DFT results

solid Al(C9H16NO2)3 (C9H16NO2 has SMILES CCOCCN=C(C)C=C(C)[O-]) (P21/c molecular solid, 4 f.u. in each primitive cell, hypothetical packing borrowed from the analogous gallium compound) was studied in PBE0-D4//rev-vdW-DF2 (remark: the same calculation in rev-vdW-DF2 missed its lab check on differences between like compounds), where its static sublimation energy without vibrational contributions equals 140.9 kJ/mol, its enthalpy of sublimation at 298 K, estimated as the static sublimation energy minus 2RT equals 136.0 kJ/mol and its change in D4 dispersion energy on sublimation (static, gas minus crystal) equals 162.0 kJ/mol.
Within PBE0-D4//rev-vdW-DF2, solid Fe(C10H14N)2 (C10H14N has SMILES c1cc[c-](CN2CCCC2)c1) (molecular crystal, space group Pbcn, 4 formula units per primitive cell) (remark: the same calculation in rev-vdW-DF2 missed its lab check on differences between like compounds) is found to have a static sublimation energy without vibrational contributions of 129.6 kJ/mol, an enthalpy of sublimation at 298 K, estimated as the static sublimation energy minus 2RT of 124.7 kJ/mol and a change in D4 dispersion energy on sublimation (static, gas minus crystal) of 145.6 kJ/mol.
Within rev-vdW-DF2, solid Sn(C12H28NP2SeTe)2 (C12H28NP2SeTe has SMILES CC(C)P(=[Se])(N=P([Te-])(C(C)C)C(C)C)C(C)C) (molecular crystal, space group P21/c, Z = 4 in the primitive cell) (remark: this method missed its lab check on differences between like compounds; this functional's sublimation energies depend on the pseudopotentials) is found to have a static sublimation energy without vibrational contributions of 218.1 kJ/mol, an enthalpy of sublimation at 298 K, estimated as the static sublimation energy minus 2RT of 213.2 kJ/mol, an energy required to separate the crystal into isolated molecules frozen at their crystal geometry of 228.1 kJ/mol and a conformational energy change from the in-crystal to the relaxed gas-phase geometry of -10.0 kJ/mol.
Within rev-vdW-DF2, solid Mn(C12H28NP2S2)2 (C12H28NP2S2 has SMILES CC(C)P(=S)(N=P([S-])(C(C)C)C(C)C)C(C)C) (molecular crystal, space group P-1, Z = 2 in the primitive cell) (remark: this method missed its lab check on differences between like compounds; this functional's sublimation energies depend on the pseudopotentials) is found to have a static sublimation energy without vibrational contributions of 211.8 kJ/mol, an enthalpy of sublimation at 298 K, estimated as the static sublimation energy minus 2RT of 206.8 kJ/mol, an energy required to separate the crystal into isolated molecules frozen at their crystal geometry of 222.2 kJ/mol and a conformational energy change from the in-crystal to the relaxed gas-phase geometry of -10.4 kJ/mol.
solid Hf(C15H39N4Si3)(Me) (C15H39N4Si3 has SMILES C[Si](C)(C)[N-]CCN(CC[N-][Si](C)(C)C)CC[N-][Si](C)(C)C) (molecular crystal, space group Pbca, 8 formula units per primitive cell, hypothetical packing copied from the Zr analogue) was studied in rev-vdW-DF2 (remark: this method missed its lab check on differences between like compounds; this functional's sublimation energies depend on the pseudopotentials), where its static sublimation energy without vibrational contributions equals 125.1 kJ/mol, its enthalpy of sublimation at 298 K, estimated as the static sublimation energy minus 2RT equals 120.2 kJ/mol, its energy required to separate the crystal into isolated molecules frozen at their crystal geometry equals 133.6 kJ/mol and its conformational energy change from the in-crystal to the relaxed gas-phase geometry equals -8.4 kJ/mol.
solid Co(phen)(acac)2 (molecular crystal, space group Pbcn, 4 formula units per primitive cell) was studied in PBE0-D4//rev-vdW-DF2 (remark: the same calculation in rev-vdW-DF2 missed its lab check on differences between like compounds), where its static sublimation energy without vibrational contributions equals 176.9 kJ/mol, its enthalpy of sublimation at 298 K, estimated as the static sublimation energy minus 2RT equals 171.9 kJ/mol and its change in D4 dispersion energy on sublimation (static, gas minus crystal) equals 167.5 kJ/mol.
the sublimation 1/4 Ag4(C10H17N2)4(s) → AgC10H17N2(g) (C10H17N2 has SMILES CC1(C)CC2CC(C)(C)[N-]C2=N1) (molecular crystal, space group Fddd, 2 formula units per primitive cell, an ordered model of a disordered crystal) was studied in r2SCAN-D4//rev-vdW-DF2 (remark: the same calculation in rev-vdW-DF2 missed its lab check on differences between like compounds), where its static sublimation energy without vibrational contributions equals 315.3 kJ/mol and its ΔH_subl at T = 298 K equals 307.9 kJ/mol.
Within r2SCAN-D4//rev-vdW-DF2, solid Ga(C8H7F3NO2)3 (C8H7F3NO2 has SMILES Cc1nc(C=C([O-])C(F)(F)F)oc1C) (molecular crystal, space group Pbca, 8 formula units per primitive cell, hypothetical packing copied from the Al analogue) (remark: the same calculation in rev-vdW-DF2 missed its lab check on differences between like compounds) is found to have a static sublimation energy without vibrational contributions of 151.3 kJ/mol, an enthalpy of sublimation at 298 K, estimated as the static sublimation energy minus 2RT of 146.4 kJ/mol and a change in D4 dispersion energy on sublimation (static, gas minus crystal) of 96.1 kJ/mol.